Simulation summary

According to r2SCAN+U, rhombohedral copper zinc tantalum oxide (Cu₄ZnTa₃O₁₂) (space group R3) (temperature: 300) (remark: without scattering by spins) has a lattice thermal conductivity along the most conductive direction at 300 K (BTE, r2SCAN+U) of 2.82 W m-1 K-1, an average κL at 300 K without isotope scattering (r2SCAN+U, phonon BTE) of 2.58 W m-1 K-1, a κph,a (300 K, r2SCAN+U BTE) of 2.44 W m-1 K-1, a b-axis lattice thermal conductivity κl at T = 300 K from Boltzmann transport theory at the r²SCAN+U level of 2.44 W m-1 K-1 and a c-axis lattice thermal conductivity at 300 K from the Boltzmann transport equation with r2SCAN+U of 2.82 W m-1 K-1. At the r2SCAN+U level, orthorhombic magnesium cobalt chromium oxide (MgCoCrO₄) (space group Imma) (temperature: 300) (remark: without scattering by spins) shows a lattice thermal conductivity along the most conductive direction at 300 K (BTE, r2SCAN+U) of 55.04 W m-1 K-1, an average κL at 300 K without isotope scattering (r2SCAN+U, phonon BTE) of 54.31 W m-1 K-1, a κph,a (300 K, r2SCAN+U BTE) of 52.58 W m-1 K-1, a b-axis lattice thermal conductivity κl at T = 300 K from Boltzmann transport theory at the r²SCAN+U level of 52.83 W m-1 K-1 and a c-axis lattice thermal conductivity at 300 K from the Boltzmann transport equation with r2SCAN+U of 55.04 W m-1 K-1. According to r2SCAN+U, tetragonal tribarium tungstate (space group I4₁/a) (temperature: 300) has a lattice thermal conductivity along the most conductive direction at 300 K (BTE, r2SCAN+U) of 0.89 W m-1 K-1, an average κL at 300 K without isotope scattering (r2SCAN+U, phonon BTE) of 0.85 W m-1 K-1, a four-phonon contribution to the total scattering rate of heat-carrying phonons at 300 K (BTE, r2SCAN+U) of 13.8 %, a thermal-conductivity-weighted median phonon mean free path Λ50 at 300 K (Boltzmann transport, r2SCAN with Hubbard U) of 11.4 nm, a κph,a (300 K, r2SCAN+U BTE) of 0.89 W m-1 K-1 and a b-axis lattice thermal conductivity κl at T = 300 K from Boltzmann transport theory at the r²SCAN+U level of 0.89 W m-1 K-1. According to r2SCAN+U, KNiO2 (space group C2/m) (temperature: 300) (remark: without scattering by spins) has a lattice thermal conductivity along the most conductive direction at 300 K (BTE, r2SCAN+U) of 12.43 W m-1 K-1, an average κL at 300 K without isotope scattering (r2SCAN+U, phonon BTE) of 5.89 W m-1 K-1, a κph,a (300 K, r2SCAN+U BTE) of 3.22 W m-1 K-1, a b-axis lattice thermal conductivity κl at T = 300 K from Boltzmann transport theory at the r²SCAN+U level of 1.59 W m-1 K-1 and a c-axis lattice thermal conductivity at 300 K from the Boltzmann transport equation with r2SCAN+U of 12.42 W m-1 K-1. According to r2SCAN+U, NiGe(BO3)2 (space group R-3) (temperature: 300) (remark: without scattering by spins) has a lattice thermal conductivity along the most conductive direction at 300 K (BTE, r2SCAN+U) of 23.16 W m-1 K-1, an average κL at 300 K without isotope scattering (r2SCAN+U, phonon BTE) of 21.87 W m-1 K-1, a κph,a (300 K, r2SCAN+U BTE) of 23.16 W m-1 K-1, a b-axis lattice thermal conductivity κl at T = 300 K from Boltzmann transport theory at the r²SCAN+U level of 23.16 W m-1 K-1 and a c-axis lattice thermal conductivity at 300 K from the Boltzmann transport equation with r2SCAN+U of 17.05 W m-1 K-1. At the r2SCAN+U level, rhombohedral VSiO₃ (space group R-3) (temperature: 300) (remark: without scattering by spins) shows a lattice thermal conductivity along the most conductive direction at 300 K (BTE, r2SCAN+U) of 33.04 W m-1 K-1, an average κL at 300 K without isotope scattering (r2SCAN+U, phonon BTE) of 32.57 W m-1 K-1, a κph,a (300 K, r2SCAN+U BTE) of 33.04 W m-1 K-1, a b-axis lattice thermal conductivity κl at T = 300 K from Boltzmann transport theory at the r²SCAN+U level of 33.04 W m-1 K-1 and a c-axis lattice thermal conductivity at 300 K from the Boltzmann transport equation with r2SCAN+U of 31.38 W m-1 K-1. At the r2SCAN+U level, tetragonal LiFe₂CrRh₂O₈ (space group P4₃2₁2) (temperature: 300, grain: 50) (remark: without scattering by spins) shows a lattice thermal conductivity along the most conductive direction at 300 K (BTE, r2SCAN+U) of 23.48 W m-1 K-1, an average κL at 300 K without isotope scattering (r2SCAN+U, phonon BTE) of 22.61 W m-1 K-1, a κph,a (300 K, r2SCAN+U BTE) of 22.00 W m-1 K-1, a b-axis lattice thermal conductivity κl at T = 300 K from Boltzmann transport theory at the r²SCAN+U level of 22.00 W m-1 K-1 and a c-axis lattice thermal conductivity at 300 K from the Boltzmann transport equation with r2SCAN+U of 23.48 W m-1 K-1. According to r2SCAN+U, triclinic copper vanadium oxide (Cu₅V₂O₈) (space group P-1) (temperature: 300) (remark: without scattering by spins) has a lattice thermal conductivity along the most conductive direction at 300 K (BTE, r2SCAN+U) of 1.84 W m-1 K-1, an average κL at 300 K without isotope scattering (r2SCAN+U, phonon BTE) of 1.26 W m-1 K-1, a κph,a (300 K, r2SCAN+U BTE) of 1.31 W m-1 K-1, a b-axis lattice thermal conductivity κl at T = 300 K from Boltzmann transport theory at the r²SCAN+U level of 1.38 W m-1 K-1 and a c-axis lattice thermal conductivity at 300 K from the Boltzmann transport equation with r2SCAN+U of 1.39 W m-1 K-1.